DFT results

When a (11-20) slab of hexagonal YSi2 (8.1 Å slab) is calculated with WC (remark: doubtful: it includes the strain energy of another functional's geometry), the surface energy is 0.78 J/m2. We ran PET-OMAD-S (machine-learned potential) on a (11-20) slab of LiBC [P63/mmc] (6.9 Å slab) and found that its surface energy is 2.99 J/m2. We ran r²SCAN on a (010) slab of Mo2WTa2 [Fmmm] (6.9 Å slab) (remark: doubtful: it includes the strain energy of another functional's geometry) and found that its surface energy is 2.99 J/m2. When a (010) slab of Al5PAs3Sb [Cm] (4.1 Å slab) is calculated with LDA (remark: doubtful: it includes the strain energy of another functional's geometry), the surface energy is 0.73 J/m2. When a (110) slab of beta-HgS [F-43m] (16.6 Å slab) is calculated with PBEsol+D3(BJ) (remark: doubtful: it includes the strain energy of another functional's geometry), the surface energy is 0.47 J/m2. We ran PET-OMat-S (machine-learned potential) on the (001) surface of WMo2 [Fmmm] (20.2 Å film) and found that its surface energy is 2.80 J/m2. We ran PBEsol on a (100) slab of Al3PAs2 [I-4m2] (4.0 Å slab) and found that its surface energy is 0.71 J/m2. We ran WC on a (110) slab of TaTiSi4 [C2/m] (6.9 Å slab) (remark: doubtful: it includes the strain energy of another functional's geometry) and found that its surface energy is 2.07 J/m2. We ran r²SCAN on a (010) slab of Lu2Se3 [Immm] (5.5 Å slab) and found that its surface energy is 0.41 J/m2. We ran PBE on a (11-20) slab of Cd2PI [P3m1] (8.7 Å slab) (remark: doubtful: it includes the strain energy of another functional's geometry) and found that its surface energy is 0.24 J/m2. We ran MACE-MPA-0 (machine-learned potential) on a (110) slab of FeRu [Pm-3m] (4.2 Å slab) and found that its surface energy is 2.04 J/m2. We ran MACE-MPA-0 (machine-learned potential) on the (100) surface of ZrMoIr2Si2 [Pmn21] (3.8 Å film) and found that its surface energy is 2.23 J/m2. When a (100) slab of SnZnO3 [C2/m] (18.9 Å slab) is calculated with RPBE (remark: doubtful: it includes the strain energy of another functional's geometry), the surface energy is 0.46 J/m2. When a (001) slab of FeSi-type RuSi (9.5 Å slab) is calculated with LDA (remark: doubtful: it includes the strain energy of another functional's geometry), the surface energy is 2.53 J/m2. We ran r²SCAN on the (001) surface of Co3Cu2 [Immm] (6.3 Å film) (remark: doubtful: it includes the strain energy of another functional's geometry) and found that its surface energy is 1.90 J/m2. In the lab, TiO2 (rutile, P42/mnm) shows a mean surface energy of 2.2 J/m² (surface enthalpy). When the (001) surface of rutile TiO2 [P42/mnm] (5.9 Å film) is calculated with r²SCAN (remark: doubtful: it includes the strain energy of another functional's geometry), the surface energy is 1.26 J/m2. We ran LDA on a (11-20) slab of TiSi3C4 [P3m1] (7.8 Å slab) (remark: doubtful: it includes the strain energy of another functional's geometry) and found that its surface energy is 2.50 J/m2. When a (11-20) slab of AlInPSb [R3m] (10.7 Å slab) is calculated with PBEsol, the surface energy is 0.63 J/m2. We ran PET-OMAD-S (machine-learned potential) on the (110) surface of CuInAl [F-43m] (6.5 Å film) and found that its surface energy is 1.02 J/m2. We ran RPBE on a (110) slab of chalcopyrite AlCuSe2 [I-42d] (8.0 Å slab) (remark: doubtful: it includes the strain energy of another functional's geometry) and found that its surface energy is 0.30 J/m2. When a (11-20) slab of wurtzite AlP [P63mc] (11.7 Å slab) is calculated with PBE, the surface energy is 0.81 J/m2. We ran r²SCAN on a (010) slab of Ni2Pd3PtSi3 [Amm2] (10.6 Å slab) and found that its surface energy is 1.98 J/m2. We ran PBEsol on a (001) slab of NbTi2N3 [Immm] (13.6 Å slab) and found that its surface energy is 2.78 J/m2. When the (110) surface of ScVSi4 [F222] (6.3 Å film) is calculated with MACE-MPA-0 (machine-learned potential), the surface energy is 1.73 J/m2.